formula & space group & method & result \\
\hline
Mo1 Nb1 O4 & Cmmm, no. 65 & r2SCAN+U & average QTAIM atomic volume of Nb 9.1 Å^3; average QTAIM atomic volume of Mo 12.2 Å^3; average QTAIM atomic volume of O 12.6 Å^3 \\
LaCoGeSi2 & I4mm & DFT (r2SCAN) & average QTAIM atomic volume of La 20.1 Å^3; average QTAIM atomic volume of Co 14.8 Å^3; average QTAIM atomic volume of Ge 19.3 Å^3; average QTAIM atomic volume of Si 16.3 Å^3 \\
Au2 In2 Ni3 & R3̄m, no. 166 & DFT (r2SCAN) & average QTAIM atomic volume of Ni 12.4 Å^3; average QTAIM atomic volume of Au 20.4 Å^3; average QTAIM atomic volume of In 16.0 Å^3 \\
Ac1 Hf1 Pa1 S6 & P3̄1c, no. 163 & r2SCAN+rVV10 & average QTAIM atomic volume of Ac 25.8 Å^3; average QTAIM atomic volume of Pa 18.5 Å^3; average QTAIM atomic volume of Hf 12.3 Å^3; average QTAIM atomic volume of S 31.3 Å^3 \\
Ga1 In1 Ni2 & P4/mmm, no. 123 & DFT (r2SCAN) & average QTAIM atomic volume of Ni 12.8 Å^3; average QTAIM atomic volume of In 16.5 Å^3; average QTAIM atomic volume of Ga 12.0 Å^3 \\
LaZn5 & P6/mmm & DFT (r2SCAN) & average QTAIM atomic volume of La 22.8 Å^3; average QTAIM atomic volume of Zn 16.9 Å^3 \\
Ag1 Ir1 Mg2 & P4/mmm, no. 123 & DFT (r2SCAN) & average QTAIM atomic volume of Mg 5.3 Å^3; average QTAIM atomic volume of Ir 29.8 Å^3; average QTAIM atomic volume of Ag 23.4 Å^3 \\
Pd4 Si6 Y5 & Immm, no. 71 & DFT (r2SCAN) & average QTAIM atomic volume of Y 15.2 Å^3; average QTAIM atomic volume of Pd 21.5 Å^3; average QTAIM atomic volume of Si 20.0 Å^3 \\
Ba2MoO5 & P1 & DFT (r2SCAN) & average QTAIM atomic volume of Ba 26.2 Å^3; average QTAIM atomic volume of Mo 10.7 Å^3; average QTAIM atomic volume of O 18.0 Å^3 \\
Ni1 S6 V3 & P1̄, no. 2 & DFT (r2SCAN) & average QTAIM atomic volume of Ni 10.1 Å^3; average QTAIM atomic volume of V 9.1 Å^3; average QTAIM atomic volume of S 21.6 Å^3 \\
Pd1 S6 Zr3 & R3̄, no. 148 & DFT (r2SCAN) & average QTAIM atomic volume of Pd 16.8 Å^3; average QTAIM atomic volume of Zr 12.5 Å^3; average QTAIM atomic volume of S 25.8 Å^3 \\
Ca1 Cl8 Sn2 Sr1 & P1̄, no. 2 & r2SCAN+rVV10 & average QTAIM atomic volume of Sr 19.4 Å^3; average QTAIM atomic volume of Ca 13.5 Å^3; average QTAIM atomic volume of Sn 24.1 Å^3; average QTAIM atomic volume of Cl 33.7 Å^3 \\
Al2 Ca5 Ge2 N8 & Pbcn, no. 60 & DFT (r2SCAN) & average QTAIM atomic volume of Ca 12.5 Å^3; average QTAIM atomic volume of Al 3.9 Å^3; average QTAIM atomic volume of Ge 9.3 Å^3; average QTAIM atomic volume of N 17.5 Å^3 \\
Fe4 Pd1 Zr1 & F4̄3m, no. 216 & DFT (r2SCAN) & average QTAIM atomic volume of Zr 13.3 Å^3; average QTAIM atomic volume of Fe 12.9 Å^3; average QTAIM atomic volume of Pd 18.5 Å^3 \\
In1 Li1 Mo2 O8 & C2/c, no. 15 & DFT (r2SCAN) & average QTAIM atomic volume of Li 3.1 Å^3; average QTAIM atomic volume of In 11.5 Å^3; average QTAIM atomic volume of Mo 8.9 Å^3; average QTAIM atomic volume of O 13.1 Å^3 \\
B4 Mo1 Nb1 W2 & Amm2, no. 38 & DFT (r2SCAN) & average QTAIM atomic volume of Nb 11.6 Å^3; average QTAIM atomic volume of W 13.5 Å^3; average QTAIM atomic volume of Mo 12.6 Å^3; average QTAIM atomic volume of B 8.3 Å^3 \\
Cl6 Cu1 Fr1 & P1̄, no. 2 & r2SCAN+rVV10 & average QTAIM atomic volume of Fr 40.0 Å^3; average QTAIM atomic volume of Cu 11.8 Å^3; average QTAIM atomic volume of Cl 30.4 Å^3 \\
C₄H₃N₂O₃PZn & P2₁/c, no. 14 & r2SCAN+rVV10 & average QTAIM atomic volume of Zn 10.2 Å^3; average QTAIM atomic volume of C 10.0 Å^3; average QTAIM atomic volume of P 3.4 Å^3; average QTAIM atomic volume of O 16.8 Å^3; average QTAIM atomic volume of N 13.1 Å^3; average QTAIM atomic volume of H 5.7 Å^3 \\
Ba2 O12 Pt3 Ru1 & R3̄m, no. 166 & DFT (r2SCAN) & average QTAIM atomic volume of Ba 26.8 Å^3; average QTAIM atomic volume of Pt 12.0 Å^3; average QTAIM atomic volume of Ru 9.0 Å^3; average QTAIM atomic volume of O 12.5 Å^3 \\
Ag2 La3 Pt1 & Cmmm, no. 65 & DFT (r2SCAN) & average QTAIM atomic volume of La 23.4 Å^3; average QTAIM atomic volume of Pt 30.6 Å^3; average QTAIM atomic volume of Ag 29.0 Å^3 \\
Co1 Nb1 Se3 Tl1 & P2₁/m, no. 11 & DFT (r2SCAN) & average QTAIM atomic volume of Tl 30.1 Å^3; average QTAIM atomic volume of Co 12.6 Å^3; average QTAIM atomic volume of Nb 13.6 Å^3; average QTAIM atomic volume of Se 27.7 Å^3 \\
Co7 Hf2 & Fmmm, no. 69 & DFT (r2SCAN) & average QTAIM atomic volume of Hf 12.9 Å^3; average QTAIM atomic volume of Co 12.8 Å^3 \\
Sr2Pd4Ga3Bi & P-4m2 & DFT (r2SCAN) & average QTAIM atomic volume of Sr 18.9 Å^3; average QTAIM atomic volume of Pd 23.7 Å^3; average QTAIM atomic volume of Ga 17.8 Å^3; average QTAIM atomic volume of Bi 26.7 Å^3 \\
NaCu3MnS4 & P-43m & DFT (r2SCAN) & average QTAIM atomic volume of Na 9.4 Å^3; average QTAIM atomic volume of Cu 14.5 Å^3; average QTAIM atomic volume of Mn 10.2 Å^3; average QTAIM atomic volume of S 27.5 Å^3 \\
Ba3 Cu2 Ho2 O10 Pt1 & C2/m, no. 12 & r2SCAN+U & average QTAIM atomic volume of Ba 22.5 Å^3; average QTAIM atomic volume of Ho 13.0 Å^3; average QTAIM atomic volume of Cu 10.4 Å^3; average QTAIM atomic volume of Pt 11.8 Å^3; average QTAIM atomic volume of O 13.0 Å^3 \\
Co2 Hf1 Ta1 & Cmcm, no. 63 & DFT (r2SCAN) & average QTAIM atomic volume of Hf 13.4 Å^3; average QTAIM atomic volume of Ta 15.8 Å^3; average QTAIM atomic volume of Co 15.7 Å^3 \\
Ag2 Al6 F34 Sr7 & C2/m, no. 12 & DFT (r2SCAN) & average QTAIM atomic volume of Ag 18.9 Å^3; average QTAIM atomic volume of Sr 16.5 Å^3; average QTAIM atomic volume of Al 3.0 Å^3; average QTAIM atomic volume of F 13.5 Å^3 \\
C₄H₄CdN₆S₄ & C2/c, no. 15 & r2SCAN+rVV10 & average QTAIM atomic volume of Cd 18.3 Å^3; average QTAIM atomic volume of C 7.6 Å^3; average QTAIM atomic volume of N 14.4 Å^3; average QTAIM atomic volume of H 2.9 Å^3; average QTAIM atomic volume of S 26.8 Å^3 \\
Ba3 Bi4 & Cmcm, no. 63 & r2SCAN+rVV10 & average QTAIM atomic volume of Ba 30.9 Å^3; average QTAIM atomic volume of Bi 45.5 Å^3 \\
Co8 La1 P8 Y3 & P4/mmm, no. 123 & DFT (r2SCAN) & average QTAIM atomic volume of La 20.6 Å^3; average QTAIM atomic volume of Y 13.7 Å^3; average QTAIM atomic volume of Co 11.3 Å^3; average QTAIM atomic volume of P 16.7 Å^3 \\
MgIrSi2 & Cmcm & DFT (r2SCAN) & average QTAIM atomic volume of Mg 5.6 Å^3; average QTAIM atomic volume of Ir 25.5 Å^3; average QTAIM atomic volume of Si 15.0 Å^3 \\
C₁₃H₁₆N₂O₄ & P2₁, no. 4 & r2SCAN+rVV10 & average QTAIM atomic volume of C 8.1 Å^3; average QTAIM atomic volume of H 5.5 Å^3; average QTAIM atomic volume of O 17.0 Å^3; average QTAIM atomic volume of N 11.5 Å^3 \\